compound	space group	system	theory	result
Zn3ScAlO6	R3m	-	r2SCAN	C11 262 GPa; C12 136 GPa; C13 121 GPa; C33 299 GPa; C44 48.3 GPa; C14 -3.6 GPa
Ba2ZnBiP	P21/m, monoclinic	-	r²SCAN+rVV10	square root of the per-axis mean-square displacement (MSD) of Ba at 298 K 0.118 Å; square root of the per-axis mean-square displacement (MSD) of Zn at 298 K 0.122 Å; square root of the per-axis mean-square displacement (MSD) of Bi at 298 K 0.116 Å; square root of the per-axis mean-square displacement (MSD) of P at 298 K 0.113 Å
Y3Au3Sb4	I-43d	electrons	HSE06 + SOC	(S²σ/τ)_max at T = 300 K 11 ×10¹⁰ W/(m K² s); (S²σ/τ)_max at T = 600 K 29 ×10¹⁰ W/(m K² s); (S²σ/τ)_max at T = 900 K 45 ×10¹⁰ W/(m K² s)
ScVO2(SeO3)2	P21/c, monoclinic	-	r2SCAN	highest polar LO phonon frequency 1062 cm-1
Hf3SiO8	P-43m, cubic	-	r2SCAN	C11 413 GPa; C12 174 GPa; C44 87.8 GPa
Mg2FeO4	Cmmm	-	r²SCAN+U	E_f -2.30 eV atom⁻¹
olivine LiInGeO4	-	electrons	HSE06 + SOC	S (300 K, doping 1e+18 cm⁻³) -357 uV/K; S (300 K, doping 1e+19 cm⁻³) -171 uV/K; S (300 K, doping 1e+20 cm⁻³) -48 uV/K
CoAl3O6	R3, rhombohedral	at 600 K	r²SCAN+U	a-axis κ_ph within one 100 nm crystallite 10 W/(m K); phonon thermal conductivity in the b direction inside one 100 nm grain 10 W/(m K); κ_L ∥ c (within one 100 nm grain) 11 W/(m K)